Computed values

amorphous 1:4:1 indium-gallium-zinc oxide, Ga atom (bonded to 5 O; 3.28 Å from the defect) at interstitial H (charge -1; as H on metal; nearest metals Ga at 1.5 Å, Ga at 2.6 Å, Ga at 2.6 Å, In at 2.9 Å and Zn at 3.2 Å) by LAK on r²SCAN geometries (remark: such values missed their lab check; a learned potential made the glass; usually not the lowest form at this charge; includes a lasting rearrangement of the glass) → quadrupole coupling C_Q of ⁷¹Ga -20.4 MHz
amorphous In-Ga mixed oxide with a molar In-to-Ga ratio of 1:5, Ga atom (bonded to 4 O at 1.83 to 1.86 Å) (the 3rd highest in coupling of 3 such), defect-free, quenched sample 3 by r²SCAN with semicore states (remark: such values missed their lab check; a learned potential made the glass) → quadrupole coupling C_Q of ⁷¹Ga 9.5 MHz
amorphous In-Ga mixed oxide with a molar In-to-Ga ratio of 1:2, Ga atom (bonded to 6 O at 1.95 to 2.22 Å), defect-free, quenched sample 7 by r²SCAN with semicore states (remark: such values missed their lab check; a learned potential made the glass) → quadrupole coupling C_Q of ⁷¹Ga 12.8 MHz
amorphous Ga-Zn mixed oxide with a molar Ga-to-Zn ratio of 2:1, Ga atom (bonded to 4 O; 3.79 Å from the defect) at an O vacancy holding one H (charge +1; as H on metal; the missing O was bonded to 3 Ga; nearest metals Ga at 1.6 Å, Ga at 2.7 Å, Ga at 3.2 Å, Ga at 3.4 Å and Zn at 3.4 Å) by LAK on r²SCAN geometries (remark: such values missed their lab check; a learned potential made the glass; the sign means little, as η is near 1) → quadrupole coupling C_Q of ⁷¹Ga 12.9 MHz
amorphous 2:3:1 indium-gallium-zinc oxide, Ga atom (bonded to 4 O at 1.78 to 1.86 Å), defect-free, quenched sample 8 by LAK on r²SCAN geometries (remark: such values missed their lab check; a learned potential made the glass) → quadrupole coupling C_Q of ⁷¹Ga 19.4 MHz
Ga$_{2}$O$_{3}$ in the amorphous phase, Ga atom (bonded to 5 O; 2.48 Å from the defect) at interstitial H (charge -1; as a hydroxyl; nearest metals Ga at 2.5 Å, Ga at 2.5 Å, Ga at 2.7 Å, Ga at 2.9 Å and Ga at 3.1 Å) by HSE06 on r²SCAN geometries (remark: such values missed their lab check; a learned potential made the glass; metals trap two of the electrons) → quadrupole coupling C_Q of ⁷¹Ga -6.2 MHz
amorphous 1:2:1 indium-gallium-zinc oxide, Ga atom (bonded to 4 O; to 5 O without the defect; 3.45 Å from the defect) at interstitial H (charge -1; as a hydroxyl; nearest metals Zn at 2.3 Å, Zn at 2.4 Å, Ga at 2.6 Å, Zn at 2.8 Å and Ga at 3.1 Å) by r²SCAN (remark: such values missed their lab check; a learned potential made the glass; metals trap two of the electrons, and in HSE06 such forms are almost never as stable as charge +1) → quadrupole coupling C_Q of ⁷¹Ga 8.7 MHz, field-gradient asymmetry η 0.56
amorphous 1:3:2 indium-gallium-zinc oxide, Ga atom (bonded to 4 O; 3.31 Å from the defect) at an O vacancy holding one H (charge -1; as H on metal; the missing O was bonded to 2 Ga and 2 Zn; nearest metals Ga at 1.8 Å, Zn at 2.2 Å, Ga at 2.4 Å, Zn at 3.3 Å and Ga at 3.6 Å) by LAK on r²SCAN geometries (remark: such values missed their lab check; a learned potential made the glass; metals trap two of the electrons, and in HSE06 such forms are almost never as stable as charge +1) → quadrupole coupling C_Q of ⁷¹Ga -19.7 MHz
amorphous Ga-Zn mixed oxide with a molar Ga-to-Zn ratio of 5:1, Ga atom (bonded to 4 O; 3.24 Å from the defect) at interstitial H (charge -1; as H on metal; nearest metals Ga at 1.6 Å, Zn at 1.9 Å, Ga at 3.0 Å, Ga at 3.2 Å and Ga at 3.2 Å) by r²SCAN (remark: such values missed their lab check; a learned potential made the glass; usually not the lowest form at this charge) → quadrupole coupling C_Q of ⁷¹Ga 11.9 MHz, field-gradient asymmetry η 0.51
amorphous In-Ga-Zn oxide (In:Ga:Zn = 3:2:1), Ga atom (bonded to 4 O; 3.98 Å from the defect) at an O vacancy holding one H (charge +1; as H on metal; the missing O was bonded to 3 In; nearest metals In at 2.0 Å, In at 2.5 Å, In at 3.2 Å, In at 3.3 Å and Ga at 3.5 Å) by r²SCAN (remark: such values missed their lab check; a learned potential made the glass) → quadrupole coupling C_Q of ⁷¹Ga 23.3 MHz, field-gradient asymmetry η 0.30
amorphous In-Ga mixed oxide with a molar In-to-Ga ratio of 1:1, Ga atom (bonded to 4 O; to 5 O without the defect; 2.96 Å from the defect) at an O vacancy holding two H (charge +2; as one H on metal and a hydroxyl; the missing O was bonded to 2 In and 2 Ga; nearest metals Ga at 2.0 Å, In at 2.3 Å, Ga at 2.3 Å, In at 3.0 Å and In at 3.3 Å) by HSE06 on r²SCAN geometries (remark: such values missed their lab check; a learned potential made the glass; the sign means little, as η is near 1) → quadrupole coupling C_Q of ⁷¹Ga 31.3 MHz
amorphous In-Ga oxide (In:Ga = 2:1), Ga atom (bonded to 4 O; to 5 O without the defect; 3.24 Å from the defect) at two interstitial H from a split H2 (charge 0; as one H on metal and a hydroxyl; the metals nearest to either H are In at 1.7 Å, Ga at 2.5 Å, In at 2.7 Å, In at 2.8 Å and In at 3.0 Å) by HSE06 on r²SCAN geometries (remark: such values missed their lab check; a learned potential made the glass) → quadrupole coupling C_Q of ⁷¹Ga 12.8 MHz
amorphous Ga-Zn mixed oxide with a molar Ga-to-Zn ratio of 1:1, Ga atom (bonded to 4 O; 3.65 Å from the defect) at an O vacancy holding one H (charge +1; as H on metal; the missing O was bonded to 1 Ga and 3 Zn; nearest metals Zn at 2.0 Å, Zn at 2.0 Å, Ga at 2.1 Å, Zn at 2.1 Å and Ga at 3.2 Å) by r²SCAN (remark: such values missed their lab check; a learned potential made the glass) → quadrupole coupling C_Q of ⁷¹Ga 22.5 MHz, field-gradient asymmetry η 0.32